Calculated properties

crystal  space group  case  functional  remark  result
InAlS3  P63/mmc  -  LDA  -  reciprocal of the direction-averaged inverse hole effective mass 0.767 m0
Sn2GeSi  P-4m2  -  r²SCAN  doubtful: the gap is so narrow that the bands may be inverted  reciprocal of the direction-averaged inverse hole effective mass 0.042 m0
ordered In<sub>0.25</sub>Al<sub>0.75</sub>Sb<sub>0.25</sub>As<sub>0.75</sub>  Cm  -  PBEsol+D3(BJ)  -  reciprocal of the direction-averaged inverse hole effective mass 0.162 m0
ringwoodite (magnesium orthosilicate)  -  +1.8% shear deformation between [001] and [110]  PBEsol  doubtful  reciprocal of the direction-averaged inverse hole effective mass 2.432 m0
In3P2As  I-4m2  -1.6% biaxial strain in the (100) plane  r²SCAN  -  reciprocal of the direction-averaged inverse hole effective mass 0.140 m0; energy relative to the unstrained structure 5.466 meV per atom; average of the two in-plane principal stresses (tension taken as positive) -2.074 GPa
Ba2ZrPbO6  P4/mmm  -  RPBE  -  reciprocal of the direction-averaged inverse hole effective mass 1.299 m0
sodium hydroxide  R3m  +0.75% shear deformation between [0001] and [11-20]  AM05  doubtful  reciprocal of the direction-averaged inverse hole effective mass 1.384 m0
MgSnCdO<sub>3</sub>  P4mm  -  PBE+D3(BJ)  -  reciprocal of the direction-averaged inverse hole effective mass 0.674 m0